Computed values

According to DFT (PBEsol), TaRuPt4 in F-43m (on the lattice of TaRuNi4) has a mean nearest-neighbour (NN) spacing of 2.451 Å and an average of the 6 shortest interatomic distances from the Pt site of 2.323 Å.

At the DFT (r2SCAN) level, Al4P2AsSb in Amm2 (+1.5% biaxial strain in the (001) plane, other dimensions held) shows a mean nearest-neighbour (NN) spacing of 2.454 Å, a shortest bond length from As to its first coordination sphere of 2.487 Å and a longest As–X distance (X = first-shell neighbor) of 2.513 Å.

At the hybrid DFT (HSE06) level, NaCaCdSb in F-43m (on the lattice of NaCaCdBi) shows a mean nearest-neighbour (NN) spacing of 3.345 Å and an average of the 8 shortest interatomic distances from the Sb site of 3.345 Å.

According to DFT (r2SCAN), tetragonal magnesium zinc lead arsenide MgZnPb2As4 in I-4 (+2.4% [100] uniaxial strain, lateral dimensions fixed) has a mean nearest-neighbour (NN) spacing of 2.574 Å, a shortest bond length from Mg to its first coordination sphere of 2.632 Å and a longest Mg–X distance (X = first-shell neighbor) of 2.634 Å.

According to DFT (PBEsol), rhombohedral scandium indium nitride ScInN2 in R-3m (+1.5% (0001) biaxial strain, out-of-plane dimension fixed) has a mean nearest-neighbour (NN) spacing of 2.289 Å, a shortest bond length from Sc to its first coordination sphere of 2.256 Å and a longest Sc–X distance (X = first-shell neighbor) of 2.289 Å.

At the DFT (r2SCAN) level, trigonal silver tin gallium fluoride AgSnGaF6 in P312 (-3% (11-20) biaxial strain, out-of-plane dimension fixed) shows a mean nearest-neighbour (NN) spacing of 1.990 Å, a shortest bond length from Ga to its first coordination sphere of 1.879 Å and a longest Ga–X distance (X = first-shell neighbor) of 1.902 Å.

According to DFT (r2SCAN), Ca2YCu3 in P4/mmm (on the lattice of Ca2YZn3) has a mean nearest-neighbour (NN) spacing of 3.055 Å and a first-shell ⟨d⟩ at the Cu site of 3.284 Å.

At the DFT (r2SCAN) level, TiV2Si2C5 in P3m1 (on the lattice of TiNb2Si2C5) shows a mean nearest-neighbour (NN) spacing of 1.980 Å and an average of the 4 shortest interatomic distances from the V site of 2.007 Å.